Q: What does DFT (PBEsol) give for a (010) slab of titanium monosilicide (Cmmm) (t_film = 8.2 Å)?
A: The DOS within ~0.2 eV of EF is 0.858 states/eV per atom.

Q: What does DFT (PBEsol) give for a Mn substitutional on Si (Mn_Si) in Ge2Si (Cm) (substituted fraction x = 1/10)?
A: The calculated gap between the highest occupied and lowest unoccupied levels is 0.000 eV.

Task: estimate the DFT (PBEsol) result for B substituting for Si in HfSiO4 (F-43m) (1 in 4).
Answer: total spin magnetic moment of the cell 1 Bohr magnetons and largest on-site spin moment 0.123 Bohr magnetons

Task: estimate the DFT (PBE) result for SnSi3Ge4 (P-43m).
Answer: Voigt–Reuss–Hill shear modulus 46.61 GPa, E_Hill 112.7 GPa, ΔH_mix relative to SiGe (F-43m) and SnGe (F-43m) 41.22 meV atom⁻¹, isotropic Poisson ratio (VRH) 0.209, calculated Vickers hardness (empirical relation) 7.039 GPa and vL (polycrystal) 5.418 km/s

Task: estimate the r2SCAN meta-GGA result for the neutral O vacancy (V_O) (site 5 of 6) in Sn9Si3O16 (C222) (28-atom simulation cell).
Answer: calculated largest eigenvalue gap in the neighborhood of the Fermi level 1.164 eV and calculated gap between the highest occupied and lowest unoccupied levels 0.363 eV

Q: What does PW91 give for an isolated sheet of Mg3BrCl5?
A: The formation energy from the elements is -1.90 eV atom⁻¹.

Task: estimate the LAK result for a sheet of WMoTeS3 (remark: doubtful).
Answer: CBM depth below vacuum 3.25 eV

Q: What does WC give for delta-hafnium nitride?
A: The DOS within ~0.4 eV of EF is 0.292 states/eV per atom.

Q: What does PET-MAD-S 1.6 (machine-learned potential) give for ZnGePAs (R3m) (remark: without LO-TO splitting)?
A: The highest-frequency Γ mode without LO–TO splitting is 374 cm^-1.

Q: What does PBE0@PBE give for a (100) slab of SnSiO4 (Pmn21) (t_film = 4.4 Å)?
A: The calculated bandgap energy is 2.08 eV.

Q: What does DFT (PBEsol) give for a P substitutional on O (P_O) in argutite (germanium dioxide) ((001)-oriented, in-plane biaxial strain of -2%, 1 of 16 sites doped)?
A: The a is 4.342 Å, the c lattice constant is 3.062 Å, the avg. dopant–NN distance (3 neighbors) is 2.190 Å and the ΔV_atom/V_atom is 4.729 %.

Task: estimate the rSCAN result for ZrSSe (P-3m1).
Answer: calculated minimum vertical band gap 1.394 eV

Task: estimate the DFT (PBE) result for a (11-20) slab of epsilon-iron (t_film = 7.3 Å) (remark: doubtful).
Answer: E_vac − EF 3.90 eV
Measurements on Fe (Im-3m) find a work function of 4.81 eV.

Q: What does r2SCAN meta-GGA give for a Zr substitutional on Ta (Zr_Ta) in TaNbCo6 (Fm-3m) (substituted fraction x = 1/4)?
A: The a is 7.222 Å, the avg. dopant–NN distance (12 neighbors) is 2.589 Å and the ΔV_atom/V_atom is 0.793 %.

Task: estimate the DFT (PBEsol) result for a (100) slab of BaCdPF (P4/nmm) (t_film = 6.4 Å).
Answer: average nearest-neighbour interatomic distance 2.544 Å, separation of the film's two opposite outermost atomic planes 4.583 Å and closest atom–atom distance 2.468 Å

Task: estimate the revPBE+D3(BJ) result for a (001) slab of B1 gallium nitride (t_film = 8.5 Å).
Answer: E_vac − E_VBM 4.57 eV
In experiments on GaN (P63mc), the ionisation energy is 7.5 eV (p-type; sum of electron affinity and band gap).

Q: What does HSE06 hybrid DFT give for a Mn substitutional on Cu (Mn_Cu) in CuCo2BiO4 (P-1) (substituted fraction x = 1/4)?
A: The total spin magnetic moment of the cell is 3.916 Bohr magnetons and the largest on-site spin moment is 3.634 Bohr magnetons.

Q: What does r²SCAN+rVV10 give for Nb2WMoSe8 (Pmm2)?
A: The a is 3.385 Å, the b-axis lattice constant is 12.99 Å and the c lattice constant is 5.863 Å.

Task: estimate the r²SCAN+D3(BJ) result for a Se substitutional on P (Se_P) (site 3 of 3) in Al2PAs (P3m1) (substituted fraction x = 1/12).
Answer: calculated largest eigenvalue gap in the neighborhood of the Fermi level 1.324 eV and calculated gap between the highest occupied and lowest unoccupied levels 0.000 eV

Task: estimate the PBE+D3(BJ) result for InGaSSe (R3m).
Answer: calculated bandgap energy 0.58 eV

Task: estimate the B3LYP result for a neutral native Zn interstitial (Zn_i) in Zn2SSe (P-4m2) (32-atom simulation cell).
Answer: calculated largest eigenvalue gap in the neighborhood of the Fermi level 1.472 eV and calculated gap between the highest occupied and lowest unoccupied levels 0.883 eV

Task: estimate the MS2 result for Ge at a substitutional site (Ge_Sb) in rhombohedral antimony (x_Ge = 12.5%) (remark: doubtful).
Answer: DOS within ~0.4 eV of EF 0.339 states/eV per atom

Q: What does PBE+D3(BJ) give for the (10-10) surface of α-quartz SiO2 (P3221) (7.1 Å film) (remark: doubtful: the cell's symmetry or starting geometry may have kept it from a lower structure)?
A: The E_vac − E_VBM is 7.37 eV.
In the lab, SiO2 (amorphous) shows an ionisation energy of 9.4 eV.

Q: What does DFT (PBE) give for a (101) slab of NiRu (P4/mmm) (t_film = 4.2 Å)?
A: The DOS within ~0.2 eV of EF is 1.484 states/eV per atom.